Calculated properties

r2SCAN+rVV10 predicts that Ba3InO (Pm-3m, no. 221) has a Ba-5d N(EF) per eV per Ba atom of 0.57, an In-5s N(EF) per eV per In atom of 0.020, an In-5p N(EF) per eV per In atom of 1.52 and an O-2p N(EF) per eV per O atom of 0.007.

r2SCAN gives CsH3F4 (R-3c) an energy offset between the first and second valence bands of 0.00 eV.

r2SCAN predicts that TiRhPdIn (F-43m, no. 216) has an imaginary part of the interband dielectric function at 0.5 eV of 60, an imaginary part of the interband dielectric function at 0.75 eV of 46, an imaginary part of the interband dielectric function at 1 eV of 23, an imaginary part of the interband dielectric function at 1.25 eV of 24, an imaginary part of the interband dielectric function at 1.5 eV of 19 and an imaginary part of the interband dielectric function at 2 eV of 16.

r2SCAN predicts that Y6Ni2S (P2_1/c, no. 14) has an Y-4d N(EF) per eV per Y atom of 0.95, a Ni-3d N(EF) per eV per Ni atom of 0.37 and a S-3p N(EF) per eV per S atom of 0.051.